Simulation summary

formula; space group; case; theory; result
NbMo4; R-3m; -; HSE06; lowest optical-branch frequency at the BZ center (negative for an imaginary mode) 215.3 1/cm
LuGa4N5; I4/m; -; r²SCAN+D3(BJ)-ATM; "lowest optical-branch frequency at the BZ center (negative for an imaginary mode) -217.2 1/cm; average ε∞ 7.938; static refractive index n(0) averaged over directions 2.817"
In3Ga4P6As; R3m; +3% biaxial strain in the (0001) plane; MACE-MPA-0+D3(BJ) (machine-learned potential); lowest optical-branch frequency at the BZ center (negative for an imaginary mode) 32.90 1/cm
ScGaAl2N4; Cmmm; -; PBEsol; lowest optical-branch frequency at the BZ center (negative for an imaginary mode) 177.3 1/cm
K2NaAs; F-43m; -; PBEsol; "lowest optical-branch frequency at the BZ center (negative for an imaginary mode) 82.44 1/cm; linear birefringence (e-ray index minus o-ray index) 0.000"
Mg6Ir2Cu; P-3m1; -; PBEsol; lowest optical-branch frequency at the BZ center (negative for an imaginary mode) 50.92 1/cm
ordered Sr1.75Ca0.25P; R3m; -; PET-MAD-S 1.6 (machine-learned potential); lowest optical-branch frequency at the BZ center (negative for an imaginary mode) 80.39 1/cm
ordered Pb2CdS1.5Se1.5; C2/m; +2.25% uniaxial strain along [010]; r2SCAN; lowest optical-branch frequency at the BZ center (negative for an imaginary mode) -35.38 1/cm
Ca2ZrSnN4; P2/m; at 2 GPa; HSE06; lowest optical-branch frequency at the BZ center (negative for an imaginary mode) 101.7 1/cm
ZnAlBO4; I-4; at 12 GPa; PBEsol; "lowest optical-branch frequency at the BZ center (negative for an imaginary mode) 196.8 1/cm; average ε∞ 3.182; static refractive index n(0) averaged over directions 1.784; linear birefringence (e-ray index minus o-ray index) -0.003"
WNi4; I4/m; +2% uniaxial strain along [100]; CHGNet 0.3.0 (machine-learned potential); lowest optical-branch frequency at the BZ center (negative for an imaginary mode) 111.4 1/cm
RbY2AgS4; P-6m2; -; PBEsol; "lowest optical-branch frequency at the BZ center (negative for an imaginary mode) -32.11 1/cm; average ε∞ 6.156; static refractive index n(0) averaged over directions 2.481; linear birefringence (e-ray index minus o-ray index) -0.204"
bismuth oxysulphide (Bi2O2S); Pnnm; +0.5% uniaxial strain along [001]; HSE06; lowest optical-branch frequency at the BZ center (negative for an imaginary mode) 11.30 1/cm
GaPSiTe; P3m1; -; rev-vdW-DF2; lowest optical-branch frequency at the BZ center (negative for an imaginary mode) 70.70 1/cm
SrMgSe4; I222; -; r²SCAN+D3(BJ)-ATM; "lowest optical-branch frequency at the BZ center (negative for an imaginary mode) 70.73 1/cm; average ε∞ 6.826; static refractive index n(0) averaged over directions 2.613"
Lu2RuNi3; R-3m; -3.6% biaxial strain in the (10-10) plane, other dimensions held; PBEsol; lowest optical-branch frequency at the BZ center (negative for an imaginary mode) 117.0 1/cm